Calculated properties

- CuInBrI3 (P1), gallium dopant on an indium site (GaIn), on 1 of 5 sublattice sites: vdW-DF3-opt1 (remark: doubtful: it includes the strain energy of another functional's geometry) substitution energy -0.01 eV
- WRu2Si, (110) film, approximately 8 Å thick, indexed in the unit cell of the ordered structure: optPBE-vdW density of states within about 0.2 eV of the Fermi energy 0.756 states/eV per atom
- V2ZnN (P63/mmc), (10-10) facet, 5.0 Å thin film: HSE (remark: doubtful: it includes the strain energy of another functional's geometry) surface energy per unit area 2.22 J m-2
- Hf2NbCN2 (I4mm), Ta substituting for Hf (next to 4 C and 2 N), 1 in 10: HSE (remark: doubtful: it includes the strain energy of another functional's geometry) substitution energy 0.73 eV
- CoCu3 (C2/m), (010) facet, 4.9 Å thin film: WC WF 4.20 eV
- Ti5MnPt6 (Immm), (001) facet, 11.8 Å thin film: BEEF-vdW net spin moment 0.30 μB per atom
- CaPuO4 (R-3m), neutral oxygen vacancy (VO) (10-fold site), 24-atom host supercell: PBEsol+SOC M_tot per cell 9.036 μ_B, maximum local spin moment 2.855 μ_B, magnitude of the largest atomic orbital magnetic moment 2.327 μ_B
- CoNi3Cu2 (P4mm), (110) facet, 7.0 Å thin film: r²SCAN surface energy per unit area 2.23 J m-2
- BaBi2O6 (Fddd), molybdenum dopant on a bismuth site (MoBi), on 1 of 8 sublattice sites: SCAN+rVV10 (remark: doubtful: it includes the strain energy of another functional's geometry) substitution energy -5.02 eV
- HfPtNi4 (F-43m), neutral hafnium vacancy (VHf), 24-atom host supercell: rMS-RPBEl (remark: doubtful) density of states within about 0.4 eV of the Fermi energy 1.272 states/eV per atom
- ZrNi4Ga (F-43m), neutral gallium-on-zirconium antisite defect (GaZr), 24-atom host supercell: r²SCAN average outward displacement of the defect's nearest neighbors -0.044 angstrom, largest displacement of a host atom 0.290 angstrom
- Au2SnBi2 (P21/m): r²SCAN closest atom–atom distance 2.686 angstrom
- TaMoN (P4/nmm), Ag substituting for Mo, 25% Ag: vdW-DF3-opt2 density of states within about 0.4 eV of the Fermi energy 0.435 states/eV per atom
- Pt4Au5 (I4/mmm), (110) facet, 18.1 Å thin film: HSE (remark: doubtful: it includes the strain energy of another functional's geometry) surface energy per unit area 1.69 J m-2
- BaPdSi3 (I4mm), (100) facet, 8.7 Å thin film: HSE (remark: doubtful) density of states within about 0.2 eV of the Fermi energy 0.300 states/eV per atom
- In2AlF6 (C2/m), (010) facet, 14.5 Å thin film: r2SCAN+D4 density of states within about 0.2 eV of the Fermi energy 0.052 states/eV per atom
- SrMg5In6, (010) film, t_film ≈ 7 Å, surface ∥ parent {110}_tet, Sn replacing the outermost In: GGA-PBEsol WF 4.04 eV
- CaMnRuGe2 (I-4m2): DFT-LDA (remark: doubtful: it includes the strain energy of another functional's geometry) formation enthalpy -0.42 eV atom⁻¹
- ordered Ba0.5Sr0.5 (P-3m1): OFR2 density of states within about 0.2 eV of the Fermi energy 1.682 states/eV per atom, avg. Fermi velocity vF 2.006 10⁵ m/s
- Mo3IrPtAl3 (P3): r2SCAN+SOC (remark: doubtful: it includes the strain energy of another functional's geometry) formation enthalpy -0.28 eV atom⁻¹
- HgTeCl (P-1), sheet, 3-layer-thick film: HSE06+D3 ionization potential (IP) 5.79 eV
- ordered BeSn0.5Si0.5P2 (I-4), gold dopant on a beryllium site (AuBe) (site 1 of 2), on 1 of 10 sublattice sites: AM05 (remark: doubtful: the moment doesn't fit the electron count, so bands are partly filled on this k-mesh) M_tot per cell 0.777 μ_B, maximum local spin moment 0.111 μ_B
- AgAuAl2 (P-1): MS1 density of states within about 0.4 eV of the Fermi energy 0.213 states/eV per atom
- Pb4SnSe2Te3 (Fmm2), bismuth dopant on a lead site (BiPb) (site 3 of 4), on 1 of 12 sublattice sites: GGA-PBEsol (remark: doubtful) substitution energy 0.92 eV